Relaxed structures from a DFT study of an O vacancy near the interface of GeO2 on Ge(110)

They can include metastable forms and reference structures, such as a clean host or a free molecule. Learned potentials proposed many of the starting structures, and made any amorphous part.

A periodic cell (Ge254H8O141, charge +1, net moment 1 μB), relaxed in HSE06:
403
Lattice="11.3532 12.0419 0 -11.3532 12.0419 0 -0.2367 0.3268 27.2834" pbc="T T T"
Ge -8.591 14.149 0.704
Ge 2.761 14.149 0.696
Ge -2.895 6.131 0.766
Ge 2.598 6.173 0.811
Ge -8.699 10.081 0.81
Ge -2.959 10.118 0.812
Ge 2.645 10.081 0.816
Ge 8.394 10.119 0.806
Ge 1.319 12.179 0.85
Ge -2.878 18.175 0.754
Ge 2.615 18.217 0.772
Ge 1.31 4.074 0.898
Ge -10.03 12.175 0.851
Ge -4.273 12.166 0.929
Ge 7.078 12.166 0.923
Ge -4.105 16.039 0.878
Ge 7.24 16.032 0.875
Ge 1.322 16.124 0.884
Ge 7.053 8.11 1.043
Ge -2.715 14.005 0.973
Ge 8.639 14.002 0.969
Ge 1.187 20.186 1.048
Ge -4.306 8.114 1.051
Ge 1.175 8.147 1.073
Ge 4.224 6.103 2.737
Ge -7.109 14.162 2.709
Ge 4.242 14.16 2.711
Ge 4.226 18.147 2.723
Ge -1.487 6.104 2.837
Ge -7.198 10.106 2.816
Ge -1.546 10.145 2.848
Ge 4.153 10.104 2.813
Ge -5.775 12.112 2.838
Ge 5.574 12.11 2.831
Ge -5.648 16.144 2.813
Ge 5.702 16.142 2.813
Ge -1.477 18.147 2.828
Ge -1.542 22.184 2.838
Ge -0.018 0.047 2.913
Ge -0.022 4.126 2.947
Ge -0.019 12.09 2.916
Ge -0.013 16.168 2.938
Ge -1.364 2.088 2.964
Ge -5.74 8.119 2.996
Ge 5.615 8.116 2.988
Ge -1.361 14.132 2.965
Ge -0.133 20.185 3.048
Ge -0.144 8.145 3.068
Ge 2.833 6.103 4.807
Ge -4.342 12.133 4.842
Ge 7.01 12.131 4.833
Ge -8.538 14.143 4.756
Ge 2.814 14.141 4.766
Ge 2.834 18.147 4.799
Ge 1.413 4.114 4.904
Ge -2.904 6.098 4.86
Ge -8.549 10.104 4.863
Ge -2.918 10.139 4.872
Ge 2.801 10.1 4.858
Ge 8.439 10.138 4.862
Ge -9.94 12.115 4.882
Ge 1.412 12.111 4.887
Ge -2.897 14.131 4.871
Ge 8.451 14.13 4.866
Ge -4.313 16.143 4.87
Ge 7.033 16.141 4.873
Ge 1.416 16.156 4.901
Ge -2.896 18.141 4.852
Ge 1.391 20.144 4.939
Ge -4.312 8.114 4.973
Ge 1.388 8.098 4.95
Ge 7.046 8.113 4.962
Ge 4.23 6.11 6.842
Ge 4.227 10.107 6.848
Ge -5.732 12.135 6.847
Ge 5.621 12.133 6.839
Ge -7.152 14.139 6.803
Ge 4.199 14.135 6.823
Ge 4.225 18.153 6.844
Ge -1.462 22.161 6.844
Ge -1.461 2.094 6.852
Ge -0.04 4.102 6.88
Ge -1.473 6.097 6.872
Ge -0.054 8.098 6.917
Ge -7.128 10.111 6.862
Ge -1.464 10.116 6.854
Ge -11.395 12.129 6.861
Ge -0.042 12.125 6.869
Ge -1.458 14.133 6.859
Ge -5.72 16.137 6.868
Ge -0.035 16.141 6.88
Ge 5.625 16.136 6.873
Ge -1.462 18.141 6.863
Ge -0.047 20.145 6.91
Ge -5.712 8.108 6.971
Ge 5.646 8.105 6.96
Ge 2.804 6.107 8.846
Ge -8.572 10.111 8.843
Ge 2.778 10.103 8.822
Ge -4.28 12.128 8.819
Ge 7.073 12.134 8.807
Ge -8.58 14.137 8.811
Ge 2.773 14.128 8.844
Ge 1.373 4.117 8.882
Ge -2.871 6.097 8.908
Ge 1.365 8.092 8.902
Ge -2.875 10.109 8.866
Ge 8.48 10.113 8.855
Ge -9.989 12.124 8.866
Ge 1.364 12.117 8.878
Ge -2.862 14.134 8.859
Ge 8.488 14.141 8.851
Ge -4.283 16.137 8.86
Ge 7.055 16.136 8.869
Ge 1.378 16.153 8.885
Ge -2.856 18.139 8.897
Ge 2.801 18.15 8.852
Ge 1.369 20.14 8.899
Ge -4.289 8.098 8.972
Ge 7.077 8.097 8.954
Ge -1.428 2.132 10.836
Ge -7.112 10.099 10.806
Ge 4.252 10.094 10.766
Ge -5.723 12.117 10.781
Ge 5.63 12.12 10.771
Ge -7.136 14.129 10.791
Ge -5.719 16.128 10.837
Ge 5.609 16.127 10.847
Ge -1.449 22.139 10.847
Ge -0.03 4.135 10.897
Ge 4.223 6.091 10.858
Ge -0.032 8.099 10.916
Ge -1.455 10.092 10.865
Ge -0.055 12.114 10.887
Ge 4.201 14.121 10.85
Ge -1.433 14.16 10.852
Ge -0.026 16.159 10.898
Ge -1.477 18.148 10.95
Ge 4.207 18.137 10.875
Ge -0.023 20.148 10.915
Ge -0.055 24.164 10.87
Ge -1.505 6.108 10.966
Ge -5.714 8.097 10.989
Ge 5.652 8.09 10.965
Ge 7.187 12.132 12.64
Ge -4.197 12.121 12.68
Ge -8.443 10.138 12.829
Ge 2.913 10.128 12.775
Ge 8.505 10.073 12.846
Ge -9.93 12.079 12.822
Ge -8.561 14.107 12.782
Ge -2.878 14.154 12.815
Ge 8.475 14.182 12.791
Ge 1.382 4.077 12.906
Ge 2.816 6.096 12.871
Ge 1.46 8.129 12.872
Ge -2.865 10.076 12.86
Ge 1.414 12.067 12.856
Ge 2.782 14.096 12.878
Ge -4.394 16.121 12.89
Ge 1.365 16.113 12.923
Ge 6.919 16.115 12.903
Ge 2.793 18.136 12.889
Ge 1.454 20.181 12.883
Ge -3.008 6.091 12.974
Ge 7.024 8.119 13.043
Ge -2.953 18.123 12.959
Ge -4.373 8.142 13.09
Ge 5.9 12.316 14.639
Ge 4.454 10.33 14.689
Ge -5.495 12.286 14.68
Ge -1.462 1.951 14.77
Ge -0.065 8.051 14.781
Ge -7.004 10.364 14.835
Ge -0.043 11.991 14.826
Ge -1.485 13.978 14.824
Ge -7.155 14.066 14.774
Ge -0.034 20.11 14.822
Ge -1.449 22.085 14.838
Ge -0.036 24.053 14.776
Ge -0.142 4.014 14.855
Ge -1.472 6.061 14.889
Ge 4.164 6.221 14.937
Ge -1.467 10.03 14.855
Ge 4.199 14.043 14.898
Ge -0.154 16.044 14.876
Ge -5.895 16.164 14.879
Ge 5.432 16.179 14.922
Ge -1.447 18.12 14.911
Ge 4.126 18.279 14.963
Ge 5.582 8.221 15.126
Ge -5.841 8.248 15.186
O 3.175 10.592 15.902
O -8.245 10.696 16.046
O 7.079 12.416 16.018
H -2.347 9.998 16.106
H 9.014 10.037 16.081
O -4.338 12.381 16.073
O -8.236 13.664 16.129
O -4.623 16.019 16.112
O 6.741 16.093 16.116
O 0.83 4.108 16.344
O 3.003 6.189 16.293
O 0.876 16.049 16.335
O 3.001 18.278 16.339
O 0.725 8.055 16.38
O 0.845 11.928 16.396
O -10.572 12.003 16.352
O 3.281 13.513 16.383
O 0.782 20.151 16.401
O -2.247 6.316 16.479
O -2.275 18.389 16.474
Ge 8.507 13.288 16.636
Ge 2.544 11.974 16.69
Ge -8.881 12.158 16.737
Ge -2.929 13.274 16.665
O 6.265 8.22 16.791
O -5.231 8.169 16.864
H 6.374 11.518 17.057
Ge 2.031 7.296 17.202
H -5.053 11.43 17.208
Ge 2.017 19.345 17.297
O 5.709 10.945 17.509
O -5.762 10.889 17.607
O 3.03 8.62 17.736
O -2.141 12.085 17.741
O 9.265 12.096 17.717
O -0.177 1.971 17.808
O -0.166 13.944 17.797
Ge -4.467 15.752 17.823
Ge 6.947 15.767 17.811
Ge 0.292 3.622 17.927
O -3.404 14.392 17.932
O 8.031 14.427 17.878
Ge 0.276 15.615 17.91
Ge 6.238 9.403 18.089
Ge -2.202 17.849 18.124
O 2.89 20.61 18.093
Ge -2.162 5.843 18.151
Ge -5.271 9.339 18.192
O -8.613 12.255 18.444
O -1.09 16.556 18.397
O -0.983 4.632 18.513
O 2.796 11.462 18.453
O -3.769 17.179 18.528
O 1.306 18.35 18.54
O -3.714 5.13 18.554
O 1.424 6.512 18.618
O -5.965 15.321 18.599
O 5.472 15.262 18.591
O -3.651 9.311 18.844
Ge -0.987 12.803 18.825
Ge 10.436 12.786 18.818
O 7.777 9.324 18.875
O 1.635 3.716 19.017
Ge 3.399 9.707 18.989
O 1.552 15.65 19.078
O -1.856 7.188 19.223
O -1.861 19.152 19.243
O 5.015 9.3 19.38
O 0.079 11.521 19.402
O 0.159 23.593 19.401
O 3.832 17.315 19.473
Ge 2.128 5.263 19.618
O 3.873 5.411 19.587
O -6.281 9.05 19.582
Ge 2.094 17.214 19.609
Ge -7.992 8.889 19.741
Ge -9.511 11.728 19.835
Ge -3.088 8.147 20.005
Ge 1.685 11.562 19.988
Ge 4.821 15.995 20.028
Ge -3.054 20.159 20.022
Ge -6.56 16.043 20.067
O -1.484 13.717 20.191
O 9.845 13.692 20.165
O -4.396 7.079 20.413
O 2.35 9.976 20.374
O -8.88 10.22 20.413
O -4.439 19.179 20.406
O 3.711 15.036 20.95
O 3.103 19.655 20.884
O -7.676 15.137 21.02
O -5.176 16.437 21.037
O 6.159 16.416 21.041
O -9.392 12.903 21.108
O 1.995 12.854 21.054
O 1.551 5.5 21.23
O 1.512 17.454 21.225
O 7.491 12.801 21.342
O -3.84 12.804 21.359
O -2.598 8.981 21.461
O -2.556 20.968 21.485
Ge -4.662 5.91 21.646
Ge -4.684 17.984 21.632
O 4.659 12.451 21.663
O -6.673 12.573 21.663
Ge -2.355 13.644 21.679
Ge 8.993 13.63 21.654
Ge 3.382 13.605 21.852
Ge -8.018 13.655 21.857
Ge 2.078 6.982 22.035
Ge 1.962 18.953 21.982
O -2.639 3.225 22.1
O -2.625 15.283 22.11
O -5.066 10.415 22.195
O 6.323 10.366 22.157
O 0.543 19.936 22.192
O 0.561 7.865 22.259
Ge 6.242 12.104 22.325
Ge -5.128 12.158 22.335
O 5.315 6.599 22.534
O -6.005 6.543 22.569
O -3.273 5.734 22.693
O -3.29 17.804 22.673
Ge -3.647 9.55 22.753
Ge 7.734 9.515 22.76
O -1.294 12.985 22.883
O 10.018 12.996 22.902
O 0.032 10.523 23.043
O 0.009 22.568 23.023
Ge -2.726 4.264 23.474
O -8.493 13.943 23.508
O 2.868 13.925 23.477
Ge -2.734 16.34 23.468
O 2.667 18.531 23.519
O 2.658 6.421 23.608
Ge 0.247 8.9 23.612
O -2.8 10.758 23.648
O 8.545 10.752 23.643
Ge 0.238 20.949 23.57
Ge -1.243 11.495 23.749
Ge 10.104 11.498 23.744
O -4.147 8.287 23.818
O 7.203 8.272 23.831
O 6.355 12.768 23.931
Ge -5.613 7.375 24.036
Ge 5.717 7.385 24.029
O -4.974 12.794 23.953
O -1.173 4.52 24.218
O -1.174 16.593 24.202
O -6.804 15.926 24.369
O 4.554 15.916 24.359
O -1.207 20.419 24.43
O -1.208 8.398 24.469
O -6.905 8.424 24.586
O 4.435 8.44 24.582
O -3.928 15.812 24.625
O 7.422 15.786 24.629
O 1.57 20.788 24.713
O 1.57 8.738 24.766
Ge -8.306 15.127 24.779
Ge 3.048 15.121 24.756
O 1.739 16.283 24.783
O 1.734 4.24 24.857
H -7.371 12.283 25.017
H 3.974 12.277 25.025
Ge 2.039 19.109 25.027
Ge 2.022 7.052 25.084
O 0.161 2.131 25.171
O -5.254 6.184 25.242
O 0.157 14.194 25.159
Ge -5.418 16.501 25.24
Ge 5.941 16.496 25.238
O -5.271 18.231 25.223
Ge 0.054 3.881 25.278
Ge -5.9 12.195 25.327
Ge 5.447 12.186 25.326
Ge 0.063 15.947 25.251
O 10.45 11.644 25.433
O -0.899 11.661 25.435
O 0.429 6.396 25.545
O 0.447 18.437 25.481
O -5.374 10.534 25.613
O 5.975 10.528 25.614
Ge -0.921 7.47 25.926
Ge -0.906 19.502 25.892
Ge -6.593 9.362 26.036
Ge 4.754 9.359 26.043
O -8.131 14.346 26.337
O 3.199 14.34 26.314
Ge -0.515 1.037 26.367
O 3.067 6.775 26.447
Ge -0.513 13.102 26.362
O -2.275 18.605 26.45
O 3.069 18.799 26.392
O -2.294 6.567 26.463
O -7.973 10.265 26.594
O 3.384 10.271 26.607
H 9.04 10.411 26.849
O -5.419 13.03 26.773
O 5.939 13.031 26.76
O -2.019 13.899 26.801
O 9.33 13.877 26.801
H -2.312 10.413 26.857
O -5.596 16.12 26.918
O 5.748 16.11 26.914
O -0.245 4.218 26.977
O -0.224 16.287 26.95
O -5.937 8.296 27.222
O 5.426 8.285 27.211
O -0.431 8.553 27.201
O -0.404 20.59 27.158

A periodic cell (Ge254H8O141), relaxed in HSE06:
403
Lattice="11.3532 12.0419 0 -11.3532 12.0419 0 -0.2367 0.3268 27.2834" pbc="T T T"
Ge -2.852 6.153 0.702
Ge 2.641 6.196 0.691
Ge -8.579 14.175 0.68
Ge 2.771 14.162 0.702
Ge -2.871 18.188 0.749
Ge -8.693 10.094 0.802
Ge -2.954 10.129 0.8
Ge 2.665 10.094 0.806
Ge 8.404 10.13 0.801
Ge -10.015 12.197 0.838
Ge 2.618 18.222 0.771
Ge 1.338 4.112 0.859
Ge -4.267 12.178 0.913
Ge 1.332 12.187 0.856
Ge 7.101 12.186 0.923
Ge -4.101 16.054 0.874
Ge 1.322 16.131 0.887
Ge 7.269 16.058 0.863
Ge -4.291 8.117 1.03
Ge 7.06 8.123 1.044
Ge 1.202 8.151 1.002
Ge -2.712 14.02 0.973
Ge 8.661 14.026 0.967
Ge 1.194 20.197 1.045
Ge 4.227 6.119 2.686
Ge -7.103 14.176 2.695
Ge 4.256 14.174 2.705
Ge 4.231 18.154 2.719
Ge -1.476 6.118 2.802
Ge -7.188 10.111 2.807
Ge -1.533 10.147 2.831
Ge 4.166 10.117 2.814
Ge -5.77 12.123 2.825
Ge 5.591 12.124 2.832
Ge -5.644 16.16 2.806
Ge 5.72 16.158 2.801
Ge -1.475 18.158 2.828
Ge -1.534 22.194 2.836
Ge -0.005 0.057 2.902
Ge -0.001 4.147 2.917
Ge -0.013 12.097 2.915
Ge -0.013 16.176 2.94
Ge -1.345 2.104 2.961
Ge -5.726 8.12 2.981
Ge -0.117 8.147 3.014
Ge 5.622 8.125 2.99
Ge -1.361 14.139 2.968
Ge -0.126 20.194 3.047
Ge -8.535 14.15 4.745
Ge -2.89 6.107 4.838
Ge 2.84 6.112 4.777
Ge -4.338 12.135 4.832
Ge 7.018 12.139 4.842
Ge 2.823 14.149 4.756
Ge 2.838 18.151 4.797
Ge 1.418 4.124 4.889
Ge 1.393 8.107 4.921
Ge -8.541 10.107 4.858
Ge -2.908 10.14 4.857
Ge 2.81 10.109 4.862
Ge 8.444 10.143 4.863
Ge -9.935 12.118 4.877
Ge 1.417 12.12 4.886
Ge -2.898 14.137 4.873
Ge 8.465 14.139 4.866
Ge -4.315 16.151 4.868
Ge 1.417 16.161 4.902
Ge 7.044 16.151 4.866
Ge -2.895 18.149 4.854
Ge 1.395 20.148 4.94
Ge -4.306 8.118 4.964
Ge 7.044 8.119 4.972
Ge 4.223 6.113 6.834
Ge -1.463 10.119 6.845
Ge -5.73 12.136 6.841
Ge -7.153 14.14 6.798
Ge 4.202 14.139 6.81
Ge 4.226 18.153 6.843
Ge -1.459 2.094 6.861
Ge -0.036 4.104 6.874
Ge -1.467 6.103 6.859
Ge -0.046 8.104 6.896
Ge -7.127 10.112 6.862
Ge 4.225 10.112 6.867
Ge -11.393 12.127 6.86
Ge -0.039 12.129 6.868
Ge 5.625 12.136 6.853
Ge -1.461 14.137 6.865
Ge -5.724 16.141 6.866
Ge -0.037 16.145 6.884
Ge 5.633 16.139 6.867
Ge -1.466 18.145 6.869
Ge -0.046 20.146 6.912
Ge -1.465 22.16 6.851
Ge -5.709 8.108 6.964
Ge 5.642 8.108 6.974
Ge 2.797 6.105 8.849
Ge -8.573 10.107 8.848
Ge -4.284 12.129 8.819
Ge 7.067 12.125 8.836
Ge -8.584 14.132 8.809
Ge 2.774 14.131 8.824
Ge 1.366 4.111 8.887
Ge -2.867 6.097 8.898
Ge 1.362 8.094 8.893
Ge -2.878 10.109 8.857
Ge 2.779 10.106 8.852
Ge 8.474 10.105 8.865
Ge -9.994 12.118 8.871
Ge 1.361 12.119 8.88
Ge -2.868 14.137 8.867
Ge 8.484 14.134 8.863
Ge -4.294 16.139 8.864
Ge 7.06 16.136 8.865
Ge 1.371 16.153 8.892
Ge -2.866 18.141 8.904
Ge 2.8 18.147 8.853
Ge 1.366 20.137 8.904
Ge -4.29 8.096 8.967
Ge 7.059 8.094 8.983
Ge -7.116 10.095 10.815
Ge 4.234 10.092 10.822
Ge -5.728 12.114 10.785
Ge 5.626 12.108 10.81
Ge -7.147 14.124 10.794
Ge 4.209 14.119 10.814
Ge -5.736 16.128 10.841
Ge 5.621 16.125 10.846
Ge -1.453 2.111 10.865
Ge -0.047 4.114 10.905
Ge 4.199 6.086 10.88
Ge -0.037 8.096 10.907
Ge -1.462 10.089 10.856
Ge -0.064 12.112 10.885
Ge -1.444 14.16 10.865
Ge -0.036 16.16 10.91
Ge 4.208 18.128 10.875
Ge -0.028 20.141 10.922
Ge -1.462 22.128 10.862
Ge -0.066 24.153 10.876
Ge -1.503 6.103 10.96
Ge -5.715 8.088 10.987
Ge 5.633 8.086 11.011
Ge -1.495 18.149 10.96
Ge -4.198 12.115 12.683
Ge 7.141 12.101 12.724
Ge -8.451 10.135 12.841
Ge 2.89 10.125 12.842
Ge -9.951 12.071 12.835
Ge -8.572 14.093 12.789
Ge 2.786 14.086 12.813
Ge 8.446 14.148 12.83
Ge -2.894 14.159 12.829
Ge 1.346 4.049 12.928
Ge 2.774 6.076 12.893
Ge 1.437 8.123 12.876
Ge -2.868 10.064 12.854
Ge 8.487 10.057 12.863
Ge 1.399 12.069 12.851
Ge -4.417 16.122 12.896
Ge 1.368 16.098 12.926
Ge 6.931 16.114 12.908
Ge 2.798 18.121 12.893
Ge 1.457 20.167 12.887
Ge -2.984 6.084 12.981
Ge -2.984 18.131 12.969
Ge -4.368 8.126 13.083
Ge 6.982 8.126 13.117
Ge 5.854 12.239 14.748
Ge -5.48 12.279 14.695
Ge -1.536 1.901 14.844
Ge -0.05 8.05 14.813
Ge -1.47 10.022 14.845
Ge -6.993 10.356 14.838
Ge -0.063 11.994 14.814
Ge -7.158 14.049 14.778
Ge -1.508 13.969 14.838
Ge 4.186 14.019 14.819
Ge -0.036 20.085 14.82
Ge -1.458 22.055 14.846
Ge -0.063 24.033 14.793
Ge -0.178 3.96 14.895
Ge -1.456 6.051 14.92
Ge 4.328 10.326 14.853
Ge -0.157 16.021 14.882
Ge 5.426 16.139 14.904
Ge -5.925 16.164 14.885
Ge -1.451 18.096 14.893
Ge 4.12 6.219 14.963
Ge 4.139 18.253 14.966
Ge -5.841 8.231 15.174
Ge 5.493 8.22 15.227
H -2.362 10 16.088
H 9.003 9.999 16.089
O 3.092 10.616 16.082
O -8.209 10.673 16.077
O -4.309 12.359 16.073
O -8.254 13.638 16.119
O -4.637 15.996 16.1
O 6.717 15.959 16.113
O 6.966 12.287 16.174
O 3.106 13.583 16.166
O -10.567 11.93 16.348
O 3.008 18.252 16.337
O 0.832 4.012 16.364
O 3.029 6.244 16.366
O 0.827 8.138 16.358
O 0.768 11.936 16.381
O 0.833 16.076 16.361
O -2.3 18.357 16.443
O 0.797 20.132 16.389
O -2.281 6.324 16.481
Ge -8.883 12.131 16.739
Ge 8.407 13.184 16.709
Ge -2.908 13.253 16.712
O -5.223 8.155 16.849
Ge 2.458 12.078 16.781
O 5.976 8.104 16.947
H -5.012 11.41 17.198
Ge 1.981 7.271 17.3
Ge 2.022 19.319 17.293
H 6.178 11.316 17.42
O -5.72 10.879 17.617
O -0.216 1.883 17.765
O 5.443 10.797 17.794
O 9.222 12.017 17.776
O -2.136 12.059 17.784
O -0.246 13.953 17.783
Ge -4.478 15.744 17.812
Ge 6.888 15.696 17.825
Ge 0.223 3.544 17.929
O 7.958 14.346 17.944
Ge 0.234 15.605 17.929
O -3.441 14.37 17.954
Ge -2.232 5.782 18.135
Ge -2.218 17.861 18.109
O 2.905 20.582 18.086
Ge -5.247 9.318 18.182
O 2.748 8.473 18.284
Ge 5.913 9.217 18.328
O -1.152 4.467 18.423
O 1.206 6.201 18.436
O -8.628 12.255 18.447
O -1.102 16.585 18.434
O -3.807 5.106 18.512
O 2.718 12.168 18.488
O -3.78 17.171 18.508
O 1.298 18.348 18.542
O 5.405 15.222 18.607
O -5.991 15.344 18.582
O -3.624 9.258 18.824
Ge -0.919 12.731 18.845
Ge 10.425 12.727 18.823
O 7.568 9.273 18.901
O 1.466 3.583 19.146
O 1.507 15.638 19.099
O -1.878 7.087 19.245
O -1.871 19.221 19.158
O 0.152 11.488 19.427
O 0.158 23.542 19.409
O 3.754 5.367 19.531
O 3.801 17.302 19.48
Ge 2.009 5.163 19.594
O -6.263 9.036 19.569
Ge 2.064 17.198 19.615
O 4.941 8.789 19.726
Ge -7.973 8.867 19.73
Ge -9.513 11.699 19.836
Ge 1.838 11.628 19.888
Ge -3.086 8.101 20.002
Ge 3.213 8.65 19.974
Ge 4.772 15.969 20.046
Ge -6.611 16.05 20.044
Ge -3.087 20.161 19.99
O -1.46 1.631 20.17
O -1.442 13.666 20.206
O -4.422 7.068 20.409
O -8.861 10.198 20.401
O -4.351 19.044 20.385
O 2.467 10.143 20.527
O 3.128 19.65 20.894
O -7.732 15.124 20.977
O 3.659 15.075 21.018
O 6.136 16.4 21.029
O 1.962 12.823 21.148
O -9.396 12.858 21.126
O -5.259 16.425 21.064
O 1.519 5.65 21.174
O 1.478 17.475 21.225
O -3.835 12.795 21.332
O 7.53 12.785 21.34
O -2.594 8.95 21.449
O -2.572 20.977 21.449
Ge -4.687 5.89 21.633
O -6.66 12.579 21.624
Ge 9.017 13.633 21.646
O 4.693 12.532 21.681
Ge -2.357 13.65 21.659
Ge -4.673 17.942 21.654
Ge 2.114 7.182 21.79
Ge -8.018 13.639 21.834
Ge 3.336 13.599 21.868
Ge 1.965 18.962 21.977
O -2.637 3.23 22.073
O 0.631 8.076 22.102
O -2.668 15.294 22.07
O -5.061 10.407 22.172
O 6.323 10.392 22.181
O 0.564 19.971 22.191
Ge 6.253 12.137 22.326
Ge -5.121 12.151 22.306
O 5.351 6.651 22.518
O -6.012 6.529 22.58
O -3.286 5.732 22.67
Ge -3.64 9.544 22.732
Ge 7.75 9.54 22.739
O -3.314 17.771 22.736
O 10.043 13.029 22.911
O 0.019 10.632 23.042
O -1.391 13.072 22.981
O 0.052 22.599 23.046
Ge -2.722 4.268 23.448
O 2.722 6.652 23.37
Ge 0.272 8.993 23.525
O -8.452 13.941 23.495
O 2.888 13.919 23.523
Ge -2.727 16.294 23.477
O 2.663 18.528 23.515
O -2.811 10.763 23.628
O 8.587 10.76 23.623
Ge 0.263 20.971 23.578
Ge 10.13 11.526 23.742
O -4.141 8.292 23.812
O 7.247 8.302 23.834
Ge -1.277 11.544 23.767
O -4.984 12.791 23.926
O 6.418 12.776 23.943
Ge -5.602 7.375 24.032
Ge 5.764 7.412 24.022
O -1.161 4.532 24.17
O -1.158 16.543 24.191
O -6.779 15.96 24.344
O -1.175 8.419 24.364
O 4.563 15.943 24.368
O -1.188 20.442 24.43
O -6.897 8.422 24.581
O 4.485 8.475 24.572
O 7.438 15.795 24.619
O 1.773 4.292 24.735
O 1.581 8.802 24.691
Ge -8.282 15.154 24.738
O -3.909 15.783 24.66
O 1.587 20.789 24.726
Ge 3.066 15.129 24.769
O 1.753 16.29 24.809
Ge 2.06 7.11 24.911
H -7.37 12.291 25.019
H 4.019 12.288 25.014
Ge 2.04 19.102 25.025
O 0.218 2.189 25.172
Ge 0.1 3.946 25.218
O -5.228 6.196 25.247
O 0.199 14.179 25.19
Ge -5.395 16.514 25.236
Ge 5.96 16.507 25.234
O -5.239 18.244 25.209
Ge -5.896 12.2 25.309
Ge 5.49 12.205 25.324
Ge 0.078 15.93 25.259
O 0.468 6.423 25.369
O 10.459 11.698 25.432
O -0.948 11.671 25.462
O 0.444 18.442 25.477
O -5.371 10.54 25.604
O 6.016 10.55 25.65
Ge -0.875 7.488 25.818
Ge -0.9 19.517 25.887
Ge -6.589 9.368 26.026
Ge 4.782 9.382 26.043
O 3.069 6.773 26.299
O -8.125 14.396 26.308
O 3.233 14.365 26.337
Ge -0.486 1.094 26.352
O -2.244 6.597 26.401
Ge -0.509 13.099 26.381
O -2.271 18.621 26.444
O 3.072 18.795 26.391
O -7.968 10.272 26.586
O 3.405 10.29 26.598
H -2.305 10.416 26.847
H 9.053 10.422 26.847
O -5.405 13.041 26.751
O 5.967 13.057 26.761
O -1.997 13.933 26.811
O 9.37 13.944 26.798
O -0.196 4.309 26.913
O -5.598 16.149 26.916
O 5.775 16.118 26.911
O -0.221 16.297 26.952
O -0.377 8.559 27.103
O -5.936 8.308 27.219
O 5.422 8.296 27.221
O -0.401 20.598 27.16
